DFT results

r²SCAN+rVV10 run on α-cristobalite SiO2(101) surface with 4.9 single silanol groups per nm², band of the C-C stretch of CH3 bonded to C (mixed with the rock of CH3 bonded to C; bend of CH bonded to two C and Ru; one mode per cell) at the reacting site after the step O-H* + Ru(EtCp)(dmpd) → O-Ru(EtCp)* + Hdmpd (dmpd = 2,4-dimethylpentadienyl), computational cell 1.6 nm² in area (remark: the product may have lower forms) finished: mean length of the stretching bonds = 1.525 Å, Cartesian force constant between the bond's two atoms (along the bond) = 18.3 eV/Å², share of the named motion in the band = 27 %
PBEsol run on H-terminated Si(001)-(2×1), band of the Ge-H stretch of GeH2 bonded to two Si (the higher in wavenumber of 2 such; one mode per cell) at the reacting site before the step H* + H* → H2(g) (with one atom from each of two neighbouring top atoms that aren't dimerised (SiH-H and GeH-H); each site atom also has an outer H), computational cell 2.4 nm² in area finished: mean length of the stretching bonds = 1.540 Å